At the vdW-DF-cx level, MgSn3N4 (space group Pm-3m) shows a lowest optical phonon at the zone centre (negative if imaginary) of 103.0 cm⁻¹. At the PBEsol level, Mg3SSeTe (space group Imm2) shows a lowest optical phonon at the zone centre (negative if imaginary) of 54.24 cm⁻¹, a mean electronic relative permittivity of 4.943 and a long-wavelength refractive index (mean over directions) of 2.223. At the rev-vdW-DF2 level, Pd2CuSn (space group P4/mmm) shows a lowest optical phonon at the zone centre (negative if imaginary) of 93.03 cm⁻¹. According to MACE-MPA-0 (machine-learned potential), Pb3SrTa2Se9 (space group P-3m1) has a lowest optical phonon at the zone centre (negative if imaginary) of -81.47 cm⁻¹. At the PET-OMat-S (machine-learned potential) level, Ta2Nb3 (space group I4/mmm) shows a lowest optical phonon at the zone centre (negative if imaginary) of 50.26 cm⁻¹. According to PET-OMat-S (machine-learned potential), TiV3Cr8 (space group P-4m2) has a lowest optical phonon at the zone centre (negative if imaginary) of 161.6 cm⁻¹. At the HSE03 level, Au6NiBi (space group P4/mmm) shows a lowest optical phonon at the zone centre (negative if imaginary) of 22.07 cm⁻¹. According to r2SCAN, PrSeCl (space group P4/nmm) has a lowest optical phonon at the zone centre (negative if imaginary) of 67.50 cm⁻¹.